First-principles data

- triclinic GaCu5Si2Se8 (010) (P1, no. 1): r2SCAN (remark: may be polar) E_surf 0.40 J m⁻²
- monoclinic YLaI2Cl4 (001) (C2, no. 5): r2SCAN E_surf 0.02 J m⁻²